- Na2SnSiS4 (space group Pmn2_1, no. 31): r2SCAN+rVV10 mean Na Bader volume 9.6 Å^3, mean Sn Bader volume 28.6 Å^3, mean Si Bader volume 5.9 Å^3, mean S Bader volume 34.5 Å^3
- BaAuGa3 (space group I4mm, no. 107): r²SCAN reflectance dip wavelength 480 nm, dip reflectivity R_dip 51 %
- FeIrAs6 (space group C2/m, no. 12): r²SCAN 4p-projected electron count per As site in the occupied bands 3.4, centroid of the occupied As 4p PDOS (EF = 0) -3.62 eV
- Ta8Rh (space group I4/mmm, no. 139): r²SCAN spectral width of the hyperbolic regime 0.00 eV, interband ε2 averaged over 800–2500 nm 53
- BaNpVO6 (space group P312, no. 149): r²SCAN magnetization 0.16 T
- Ca4AlGe3 (space group Pmm2, no. 25): r²SCAN Im ε_inter at ħω = 3 eV 13, Im ε_inter at ħω = 5 eV 6.6
- ScRuPdAl (space group F-43m, no. 216): r²SCAN Im ε_inter at ħω = 3 eV 12, Im ε_inter at ħω = 5 eV 13
- RbLi7Si2O8 (space group C2/m): r2SCAN + spin-orbit coupling spin splitting of the valence band 0.00 meV, valence-band spin-splitting strength αv 0.00 eV Å, spin-orbit-induced spin splitting in the conduction band 0.00 meV, linear spin-splitting coefficient of the conduction band 0.00 eV Å